Simulation summary

monoclinic zirconium oxide, Ga_Zr–V_O, charge -2, spin 1/2, on the O site with 3 Zr at a mean 2.09 Å, about C1 symmetry; DD-PBE0 on HSE06 geometries; integrated spin density summed over all Ga sites: 0.06 electrons; integrated spin density summed over all O sites: 0.29 electrons; integrated spin density summed over all Zr sites: 0.65 electrons
monoclinic gallia, N_O–Li_i, charge +1, spin 1/2, on the O site with 3 Ga at a mean 1.87 Å, about C1 symmetry; r2SCAN on HSE06 geometries; integrated spin density summed over all Ga sites: -0.02 electrons; integrated spin density summed over all Li sites: 0.00 electrons; integrated spin density summed over all N sites: 0.87 electrons; integrated spin density summed over all O sites: 0.14 electrons
3C-GaP, Tc on Ga's site, charge -1, spin 1/2, about C3v symmetry; HSE06 hybrid DFT; integrated spin density summed over all Ga sites: 0.19 electrons; integrated spin density summed over all P sites: 0.25 electrons; integrated spin density summed over all Tc sites: 0.56 electrons
indium gallium zinc oxide in P2/m, point defect W_In, Ga and Zn ordered in rows, charge +1, spin 1, on the In site with 6 O at a mean 2.19 Å, about C2h symmetry; DD-PBE0 on HSE06 geometries (remark: sensitive to the k-mesh); integrated spin density summed over all Ga sites: 0.01 electrons; integrated spin density summed over all In sites: 0.07 electrons; integrated spin density summed over all O sites: 0.38 electrons; integrated spin density summed over all W sites: 1.53 electrons; integrated spin density summed over all Zn sites: 0.01 electrons
wurtzite gallium(III) nitride, Mn_Ga–H_i, charge +1, spin 2, about Cs symmetry; PBEsol on HSE06 geometries; integrated spin density summed over all Ga sites: 0.13 electrons; integrated spin density summed over all H sites: 0.10 electrons; integrated spin density summed over all Mn sites: 3.39 electrons; integrated spin density summed over all N sites: 0.38 electrons